r2SCAN run on NbP2 (C2/m) finished: single-crystal elastic constant C11 = 374 GPa, single-crystal elastic constant C12 = 56.8 GPa, single-crystal elastic constant C13 = 109 GPa, single-crystal elastic constant C22 = 274 GPa, single-crystal elastic constant C23 = 92.3 GPa, single-crystal elastic constant C33 = 293 GPa
r2SCAN run on N1 Sr1 (C2/m) finished: single-crystal elastic constant C44 = 29.6 GPa, single-crystal elastic constant C55 = 29.4 GPa, single-crystal elastic constant C66 = 23.1 GPa, single-crystal elastic constant C15 = 10.9 GPa, single-crystal elastic constant C25 = -0.1 GPa, single-crystal elastic constant C35 = 22.7 GPa
r2SCAN+rVV10 run on Ba1 Mn1 S3 Sr1 (Pnma) finished: single-crystal elastic constant C11 = 87.9 GPa, single-crystal elastic constant C12 = 35.2 GPa, single-crystal elastic constant C13 = 35.0 GPa, single-crystal elastic constant C22 = 90.2 GPa, single-crystal elastic constant C23 = 26.5 GPa, single-crystal elastic constant C33 = 90.7 GPa
r2SCAN run on Ca2 Ni3 (Cmce) finished: single-crystal elastic constant C11 = 127 GPa, single-crystal elastic constant C12 = 52.0 GPa, single-crystal elastic constant C13 = 66.3 GPa, single-crystal elastic constant C22 = 102 GPa, single-crystal elastic constant C23 = 51.3 GPa, single-crystal elastic constant C33 = 121 GPa
r2SCAN run on O8 P2 Sn1 Sr1 Zn1 (P-1) finished: single-crystal elastic constant C45 = -4.4 GPa, single-crystal elastic constant C46 = -3.0 GPa, single-crystal elastic constant C56 = 8.7 GPa
r2SCAN run on Ag5 La6 Pt1 (Cmmm) finished: single-crystal elastic constant C44 = 15.8 GPa, single-crystal elastic constant C55 = 17.9 GPa, single-crystal elastic constant C66 = 13.1 GPa
r2SCAN run on Er1 Na1 Se2 (R-3m) finished: single-crystal elastic constant C11 = 100 GPa, single-crystal elastic constant C12 = 24.9 GPa, single-crystal elastic constant C13 = 22.1 GPa, single-crystal elastic constant C33 = 64.0 GPa, single-crystal elastic constant C44 = 25.0 GPa, single-crystal elastic constant C14 = 5.4 GPa
r2SCAN run on Ga1 Ge4 S40 V20 (I-4) finished: single-crystal elastic constant C16 = 5.1 GPa
r2SCAN run on Cu1 La1 O8 W2 (P-1) finished: single-crystal elastic constant C11 = 232 GPa, single-crystal elastic constant C12 = 88.9 GPa, single-crystal elastic constant C13 = 79.2 GPa, single-crystal elastic constant C22 = 156 GPa, single-crystal elastic constant C23 = 48.2 GPa, single-crystal elastic constant C33 = 116 GPa
r2SCAN run on La1 O6 Pd1 Sb1 (P-31c) finished: single-crystal elastic constant C11 = 250 GPa, single-crystal elastic constant C12 = 131 GPa, single-crystal elastic constant C13 = 105 GPa, single-crystal elastic constant C33 = 175 GPa, single-crystal elastic constant C44 = 59.5 GPa, single-crystal elastic constant C15 = 19.2 GPa
r2SCAN+rVV10 run on Bi1 Cu1 Hf1 (Pmma) (remark: elastically unstable) finished: single-crystal elastic constant C11 = 142 GPa, single-crystal elastic constant C12 = 70.1 GPa, single-crystal elastic constant C13 = 15.9 GPa, single-crystal elastic constant C22 = 127 GPa, single-crystal elastic constant C23 = 14.8 GPa, single-crystal elastic constant C33 = 62.6 GPa
r2SCAN run on Ag1 Cu2 Mg1 (Pmmn) finished: single-crystal elastic constant C44 = 30.1 GPa, single-crystal elastic constant C55 = 14.3 GPa, single-crystal elastic constant C66 = 28.2 GPa